First-principles data

DFT (LDA) gives Ta-doped polar orthorhombic (Pca2_1) HfO$_{2}$ with Ta on 12.5% of the cation sites and compensating vacancies on 3.12% of the cation sites (cell relaxed to zero stress, single Hf$_{27}$Ta$_{4}$O$_{64}$ SQS, all units switched together via the tetragonal structure) (remark: the same calculation in r2SCAN+rVV10 missed its lab check; the tetragonal structure is distorted; real films switch at far lower fields) an E$_{c}$,int from the path's maximum slope, forward direction of 16.8 MV/cm and an ideal coercive field from the steepest point of the switching energy profile, backward of 16.1 MV/cm. DFT (LDA) gives polar Pca2₁ ZrO$_{2}$ containing Ca on 3.12% of cation sites together with compensating O-site vacancies on 1.56% of O sites (uniform switching with polar-spacer interchange, (001) film, ε$_{biax}$ = -1%, one quasirandom Zr$_{31}$CaO$_{63}$ cell) (remark: the same calculation in r2SCAN+rVV10 missed its lab check; real films switch at far lower fields) an E$_{c}$,int from the path's maximum slope, forward direction of 9.2 MV/cm and an ideal coercive field from the steepest point of the switching energy profile, backward of 6.2 MV/cm. DFT (LDA) predicts that polar orthorhombic (Pca21) ZrO2 with Ca on 3.12% of the cation sites and Mo on 3.12% of the cation sites (stress-free, one quasi-random Zr30CaMoO64 cell, uniform polarization reversal with the polar and spacer layers swapping roles) (remark: the same calculation in r2SCAN+rVV10 missed its lab check; real films switch at far lower fields) has an E$_{c}$,int from the path's maximum slope, forward direction of 8.8 MV/cm and an ideal coercive field from the steepest point of the switching energy profile, backward of 8.9 MV/cm. DFT (PBEsol) gives polar Pca2₁ HfO$_{2}$ containing Sr on 3.12% of cation sites together with compensating O-site vacancies on 1.56% of O sites (ε = +2% (biaxial), (111) film, Hf$_{31}$SrO$_{63}$ SQS supercell, uniform P reversal, oxygen moving across the cation planes via a Pbcm structure) (remark: the same calculation in r2SCAN+rVV10 missed its lab check; real films switch at far lower fields) an E$_{c}$,int from the path's maximum slope, forward direction of 20.0 MV/cm and an ideal coercive field from the steepest point of the switching energy profile, backward of 17.9 MV/cm.